Calculated properties

We ran r2SCAN+rVV10//rev-vdW-DF2 on adsorbed C$_2$H$_6$ on silicon-terminated MoSi$_2$(10-11) (hexagonal polymorph) (remark: the same calculation in rev-vdW-DF2 missed its lab check on binding energies) and found that its Gibbs adsorption energy within the harmonic approximation at 200 °C and 10 Pa is 0.70 eV, its Gibbs adsorption energy within the harmonic approximation at 300 °C and 10 Pa is 0.88 eV and its Gibbs adsorption energy within the harmonic approximation at 400 °C and 10 Pa is 1.06 eV.

When MoF$_3$ surface species on a Mo$_5$Si$_3$(110) slab with silicon termination is calculated with optB88-vdW//rev-vdW-DF2 (remark: the same calculation in rev-vdW-DF2 missed its lab check on binding energies), the Gibbs adsorption energy within the harmonic approximation at 200 °C and 10 Pa is -1.87 eV, the Gibbs adsorption energy within the harmonic approximation at 300 °C and 10 Pa is -1.58 eV and the Gibbs adsorption energy within the harmonic approximation at 400 °C and 10 Pa is -1.29 eV.

When WOI$_4$ adsorbate on the silicon-terminated (112) face of tetragonal-phase WSi$_2$ is calculated with rev-vdW-DF2 (remark: this method missed its lab check on binding energies; the surface itself rearranges; some starts fell apart, so it may be short-lived), the Gibbs adsorption energy within the harmonic approximation at 200 °C and 10 Pa is -2.20 eV, the Gibbs adsorption energy within the harmonic approximation at 300 °C and 10 Pa is -1.91 eV and the Gibbs adsorption energy within the harmonic approximation at 400 °C and 10 Pa is -1.62 eV.

We ran r2SCAN+rVV10//rev-vdW-DF2 on N$_2$/Ru(0001) (remark: the same calculation in rev-vdW-DF2 missed its lab check on binding energies) and found that its Gibbs adsorption energy within the harmonic approximation at 200 °C and 10 Pa is 0.26 eV, its Gibbs adsorption energy within the harmonic approximation at 300 °C and 10 Pa is 0.48 eV and its Gibbs adsorption energy within the harmonic approximation at 400 °C and 10 Pa is 0.70 eV.

When the Al(CH$_3$CH(CH$_2$)CH$_3$)2Cp adsorbate on the (110) face of CoAl terminated by aluminum and cobalt is calculated with r2SCAN+rVV10//rev-vdW-DF2 (remark: the same calculation in rev-vdW-DF2 missed its lab check on binding energies; the slab's lower magnetic state isn't used), the Gibbs adsorption energy within the harmonic approximation at 200 °C and 10 Pa is -1.95 eV, the Gibbs adsorption energy within the harmonic approximation at 300 °C and 10 Pa is -1.60 eV and the Gibbs adsorption energy within the harmonic approximation at 400 °C and 10 Pa is -1.26 eV.

We ran optB88-vdW//rev-vdW-DF2 on AlHI2 adsorbed on Al-terminated Al3Ti(110) (remark: the same calculation in rev-vdW-DF2 missed its lab check on binding energies) and found that its Gibbs adsorption energy within the harmonic approximation at 200 °C and 10 Pa is -0.90 eV, its Gibbs adsorption energy within the harmonic approximation at 300 °C and 10 Pa is -0.63 eV and its Gibbs adsorption energy within the harmonic approximation at 400 °C and 10 Pa is -0.36 eV.

We ran r2SCAN+rVV10//rev-vdW-DF2 on Rh(C$_2$H$_4$)$_2$(acac) on Rh(111) (acac: acetylacetonate) (remark: the same calculation in rev-vdW-DF2 missed its lab check on binding energies; the slab's lower magnetic state isn't used) and found that its Gibbs adsorption energy within the harmonic approximation at 200 °C and 10 Pa is -1.58 eV, its Gibbs adsorption energy within the harmonic approximation at 300 °C and 10 Pa is -1.25 eV and its Gibbs adsorption energy within the harmonic approximation at 400 °C and 10 Pa is -0.93 eV.

When CH3CH2CH3 adsorbed on Si-terminated ZrSi2(021) (axes c < a < b) is calculated with rev-vdW-DF2 (remark: this method missed its lab check on binding energies), the Gibbs adsorption energy within the harmonic approximation at 200 °C and 10 Pa is 0.78 eV, the Gibbs adsorption energy within the harmonic approximation at 300 °C and 10 Pa is 1.00 eV and the Gibbs adsorption energy within the harmonic approximation at 400 °C and 10 Pa is 1.21 eV.

We ran rev-vdW-DF2 on CH$_3$NCH$_2$ surface species on a NbSi$_2$(10-12) slab with silicon termination (remark: this method missed its lab check on binding energies) and found that its Gibbs adsorption energy within the harmonic approximation at 200 °C and 10 Pa is -0.43 eV, its Gibbs adsorption energy within the harmonic approximation at 300 °C and 10 Pa is -0.15 eV and its Gibbs adsorption energy within the harmonic approximation at 400 °C and 10 Pa is 0.13 eV.

We ran r2SCAN+rVV10//rev-vdW-DF2 on CH$_3$CH$_2$CH$_2$CH$_3$ adsorbed on the Al/Rh-terminated RhAl(110) surface (remark: the same calculation in rev-vdW-DF2 missed its lab check on binding energies) and found that its Gibbs adsorption energy within the harmonic approximation at 200 °C and 10 Pa is 0.52 eV, its Gibbs adsorption energy within the harmonic approximation at 300 °C and 10 Pa is 0.75 eV and its Gibbs adsorption energy within the harmonic approximation at 400 °C and 10 Pa is 0.98 eV.

When Al(EtCp)(CH3)2 adsorbed on Al/Ni-terminated NiAl(110) is calculated with r2SCAN+rVV10//rev-vdW-DF2 (remark: the same calculation in rev-vdW-DF2 missed its lab check on binding energies), the Gibbs adsorption energy within the harmonic approximation at 200 °C and 10 Pa is -0.10 eV, the Gibbs adsorption energy within the harmonic approximation at 300 °C and 10 Pa is 0.22 eV and the Gibbs adsorption energy within the harmonic approximation at 400 °C and 10 Pa is 0.54 eV.

We ran r2SCAN+rVV10//rev-vdW-DF2 on adsorbed I atom on Co(0001) (remark: the same calculation in rev-vdW-DF2 missed its lab check on binding energies) and found that its Gibbs adsorption energy within the harmonic approximation at 200 °C and 10 Pa is -2.43 eV, its Gibbs adsorption energy within the harmonic approximation at 300 °C and 10 Pa is -2.23 eV and its Gibbs adsorption energy within the harmonic approximation at 400 °C and 10 Pa is -2.02 eV.